According to DFT (LDA), Pb2V2Te5 (P-3m1) (remark: doubtful: it includes the strain energy of another functional's geometry) has a ΔE_f of -0.1 eV per atom.
According to PBE+D3(BJ), Bi2Te3 (R-3m) has a ΔE_f of -0.2 eV per atom. When it is measured, the formation enthalpy is -79 kJ/mol, or -0.164 eV/atom (trigonal).
At the optB88-vdW level, Hf4S5Te3 (Pm) (remark: doubtful: it includes the strain energy of another functional's geometry) shows a ΔE_f of -1.5 eV per atom.
According to PBE+U, Sr3MnIrO6 (R-3c) has a ΔE_f of -2.5 eV per atom.
At the r2SCAN+rVV10 level, MnP-type IrSi (Pnma) (remark: doubtful: it includes the strain energy of another functional's geometry) shows a ΔE_f of -0.7 eV per atom. Experiment gives it a formation enthalpy of -134 kJ/mol (298 K).
According to DFT-r2SCAN, W4Ti3 (I4mm) (remark: doubtful: it includes the strain energy of another functional's geometry) has a ΔE_f of 0.2 eV per atom.
At the DFT-PBE level, ZrPtAs2Cl2 (P2/m) (remark: doubtful: it includes the strain energy of another functional's geometry) shows a ΔE_f of -0.4 eV per atom.
At the PET-OMAD-S (machine-learned potential) level, Ag3Hg3Sn2 (Pmm2) shows a ΔE_f of 0.0 eV per atom.